Simulation summary

cubic SrF2, -1.5% biaxial strain parallel to (001) by GW (G0W0 from PBE) -> computed lowest direct bandgap 10.41 eV
ScGaN2 (space group #123) by LDA -> average volume per atom 10.2 A^3/atom
MnRuGa2 (space group P4/mmm) by PBEsol -> average volume per atom 13.2 A^3/atom
LiAgTa2O6 (space group #146) by SevenNet-l3i5 (machine-learned potential) -> average volume per atom 11.9 A^3/atom
TaW4 (space group C2/m), +1.2% biaxial strain in the (001) plane by PBEsol -> average volume per atom 16.2 A^3/atom
Ce3ZrO8 (space group #123) by SevenNet-l3i5 (machine-learned potential) (remark: without LO-TO splitting) -> highest Γ-point phonon frequency 592 cm^-1
Na5LiS6 (space group #38), biaxially strained by +2.4% in the (010) plane, cell otherwise fixed by HSE06@PBE -> computed lowest direct bandgap 2.693 eV
rock-salt SrTe (space group Fm-3m), -0.8% biaxial strain in the (001) plane by LDA (remark: without LO-TO splitting) -> highest Γ-point phonon frequency 132 cm^-1